Simulation summary

NiCu$_{2}$Al (space group P4/mmm, no. 123), substitutional In impurity at the Al site, substituted fraction x = 1/8 / r2SCAN / near-Fermi-level density of states (DOS, window half-width ≈ 0.4 eV) 0.409 states/eV per atom
Ta$_{6}$CrRu (space group I4/mmm, no. 139) / HSE06 / near-Fermi-level density of states (DOS, window half-width ≈ 0.4 eV) 0.544 states/eV per atom